Calculated properties

According to HSEsol, ScIn3Si4O14 (space group #5) (remark: doubtful: it includes the strain energy of another functional's geometry) has a ΔH_mix relative to In2Si2O7 (C2/m) and Sc2Si2O7 (C2/m) of 2.374 meV atom⁻¹.

According to DFT-PBEsol, ScInSi2O7 (space group #5) has a ΔH_mix relative to In2Si2O7 (C2/m) and Sc2Si2O7 (C2/m) of 3.454 meV atom⁻¹.